Simulation summary

LaCu3Zn2 (space group P6/mmm) by r2SCAN -> plasma frequency 5.00 eV, rms Fermi velocity 5.46 ×10⁵ m/s, resistivity times mean free path 11.3 ×10⁻¹⁶ Ω m², lowest plasma frequency 3.88 eV, highest plasma frequency 6.69 eV, resistivity times mean free path along best axis 7.01 ×10⁻¹⁶ Ω m²
Bi2PtPdBa (space group P21/m) by r2SCAN+rVV10 -> quadrupole coupling size (Pd) 38.8 MHz, highest NQR line (Pd) 10.3 MHz
CsRbTeSe (space group P3m1) by r2SCAN+rVV10 -> formation energy -1.07 eV/atom
Sc2Ni2Ge (space group C2/c) by r2SCAN -> interband ε2 (0.5 eV) 76, interband ε2 (0.75 eV) 49, interband ε2 (1 eV) 37, interband ε2 (1.25 eV) 25, interband ε2 (1.5 eV) 22, interband ε2 (2 eV) 17